Simulation summary

Crystal	Theory	Hf-N distance in the transition state (breaking bond) [Å]	Magnitude of the transition state's imaginary frequency (rigid slab) [cm-1]	Net Bader charge on the adsorbate in the transition state [e]	Zero-point correction to the forward barrier [eV]
reaction HfHCp(NH)Cl* → HfHCpCl* + NH* on Hf/N-terminated HfN(100)	rev-vdW-DF2	3.19	240	-1.35	-0.05